Simulation summary

GaAlSe₃ in R3c, #161
functional: r2SCAN meta-GGA
lattice constant a: 6.449 Å
lattice constant c: 17.48 Å

Rb2GeCl4Br2 in I4/mmm, Te substituting for Cl, 1 in 16
functional: r2SCAN+rVV10
substitution energy: 2.92 eV

Ta₂NiSi₂(100) surface in C2/m, #12, t_film = 8.3 Å
functional: r2SCAN meta-GGA
work function: 4.45 eV

CoCu₂(001) surface in P2/m, #10, t_film = 18.5 Å
functional: MEAM (force field)
surface energy: 1.41 J/m²